Simulation summary

Formula	Symmetry	Case	Method	Remark	Result
hexagonal LiRuN	P6_3mc, #186	biaxial ε_∥ = +0.8%, (0001) plane	PBEsol	-	energy relative to the unstrained cell 2.149 meV/atom; mean in-plane stress, positive in tension 3.588 GPa
trigonal In3GaSe2S2	P3m1, #156	biaxial ε_∥ = +1.5%, (0001) plane	PET-OMat-S+D3(BJ) (machine-learned potential)	-	energy relative to the unstrained cell 3.099 meV/atom; mean in-plane stress, positive in tension 1.234 GPa
trigonal CdZnSe2	P3m1, #156	uniaxial [1-100] strain of -3%, laterally clamped	PET-OMat-S (machine-learned potential)	-	energy relative to the unstrained cell 5.503 meV/atom; uniaxial stress, positive in tension -2.250 GPa
tetragonal BaSrTa2O6	P4/mmm, #123	uniaxial strain ε = -1.6% along [100]	PBE	-	energy relative to the unstrained cell 3.020 meV/atom; uniaxial stress, positive in tension -4.828 GPa
trigonal WMoSe3Te	P3m1, #156	uniaxial strain ε = -0.75% along [1-100]	PBE+D3(BJ)	-	energy relative to the unstrained cell 0.672 meV/atom; uniaxial stress, positive in tension -1.312 GPa
tetragonal TiNb2N3	I4/mmm, #139	uniaxial [110] strain of +2%, laterally clamped	PET-OMat-S (machine-learned potential)	-	energy relative to the unstrained cell 7.452 meV/atom; uniaxial stress, positive in tension 10.64 GPa
In4AsN3	P-43m	-0.75% uniaxial strain along [001]	CHGNet 0.3.0 (machine-learned potential)	-	energy relative to the unstrained cell 0.086 meV/atom; uniaxial stress, positive in tension -0.215 GPa
orthorhombic FeCo2Sn3	Cmmm, #65	uniaxial strain ε = -0.5% along [100]	PET-OMat-S (machine-learned potential)	-	energy relative to the unstrained cell 0.134 meV/atom; uniaxial stress, positive in tension -0.491 GPa
tetragonal Li2CdSiTe4	I-4, #82	under +6.75% shear between [100] and [001]	PET-OMAD-S (machine-learned potential)	-	energy relative to the unstrained cell 6.292 meV/atom; shear stress 0.953 GPa
cubic BaSrHfTiO6	F-43m, #216	biaxial ε_∥ = -0.75%, (001) plane	MACE-MPA-0 (machine-learned potential)	-	energy relative to the unstrained cell 1.629 meV/atom; mean in-plane stress, positive in tension -2.603 GPa
rhombohedral InSc2AlO6	R3, #146	biaxial ε_∥ = +1.5%, (0001) plane	HSE06	doubtful: it includes the strain energy of another functional's geometry	energy relative to the unstrained cell -3.135 meV/atom
CsCl-type RbBr	Pm-3m	+1.5% uniaxial strain along [110]	PBEsol	-	energy relative to the unstrained cell 0.408 meV/atom; uniaxial stress, positive in tension 0.313 GPa
orthorhombic TiNbRu4IrAl3	Amm2, #38	biaxial ε_∥ = -1.5%, (100) plane	PBEsol	-	energy relative to the unstrained cell 8.195 meV/atom; mean in-plane stress, positive in tension -5.890 GPa
orthorhombic Ti8CN3	C222, #21	biaxial ε_∥ = +3.6%, (001) plane	PET-MAD-S 1.6 (machine-learned potential)	-	energy relative to the unstrained cell 30.30 meV/atom; mean in-plane stress, positive in tension 10.15 GPa
SnGe2SiO8	C2/m	+3% biaxial strain in the (001) plane	rigid-ion Morse (force field)	-	energy relative to the unstrained cell 24.76 meV/atom; mean in-plane stress, positive in tension 12.99 GPa
monoclinic GeSi5N8	Pm, #6	biaxial ε_∥ = +2%, (001) plane	PBEsol	doubtful	energy relative to the unstrained cell 11.34 meV/atom
monoclinic LaScTa2O8	Cm, #8	uniaxial [100] strain of +2%, laterally clamped	MACE-MPA-0 (machine-learned potential)	-	energy relative to the unstrained cell 2.035 meV/atom; uniaxial stress, positive in tension 2.336 GPa
Mg3Zn4O7	R3m	+1% biaxial strain in the (11-20) plane	SevenNet-l3i5 (machine-learned potential)	-	energy relative to the unstrained cell 1.640 meV/atom; mean in-plane stress, positive in tension 2.132 GPa
MgSnGe2Sb4	Cm	+3% uniaxial strain along [010], other dimensions held	LDA	doubtful	energy relative to the unstrained cell 7.230 meV/atom
SnSi5C6	R3	-0.75% uniaxial strain along [1-100]	GFN1-xTB (tight binding)	-	energy relative to the unstrained cell 0.654 meV/atom; uniaxial stress, positive in tension -2.418 GPa
beta-tridymite SiO2	-	biaxial ε_∥ = -2%, (11-20) plane	non-SCC DFTB (tight binding)	-	energy relative to the unstrained cell 9.586 meV/atom; mean in-plane stress, positive in tension -4.675 GPa
Sr2Hf7O16	R-3	-0.75% biaxial strain in the (0001) plane	PBE	-	energy relative to the unstrained cell 1.682 meV/atom; mean in-plane stress, positive in tension -2.604 GPa
AlInGa2S6	R3	+3% uniaxial strain along [11-20], other dimensions held	SevenNet-l3i5+D3(BJ) (machine-learned potential)	-	energy relative to the unstrained cell 7.031 meV/atom; uniaxial stress, positive in tension 3.801 GPa
orthorhombic SiGe7	Pmm2, #25	under +1.5% shear between [100] and [010]	PBE	-	energy relative to the unstrained cell 0.440 meV/atom; shear stress 0.503 GPa